Al(CH₃)Cl₂/Rh(100) by r2SCAN+rVV10//rev-vdW-DF2 (remark: the same calculation in rev-vdW-DF2 missed its lab check on binding energies; some starts fell apart, so it may be short-lived) → harmonic ΔG_ads at 200 °C, 10 Pa -1.42 eV, harmonic ΔG_ads at 300 °C, 10 Pa -1.16 eV, harmonic ΔG_ads at 400 °C, 10 Pa -0.90 eV
SiFI₃(ads) on the mixed Si–Ti termination of C54-TiSi₂(131) (unit cell edges a < b < c) by RPBE//rev-vdW-DF2 (remark: the same calculation in rev-vdW-DF2 missed its lab check on binding energies; an adsorbate has partly split; close to its periodic image, so may depend on the cell's size; some starts fell apart, so it may be short-lived) → harmonic ΔG_ads at 200 °C, 10 Pa 0.18 eV, harmonic ΔG_ads at 300 °C, 10 Pa 0.44 eV, harmonic ΔG_ads at 400 °C, 10 Pa 0.70 eV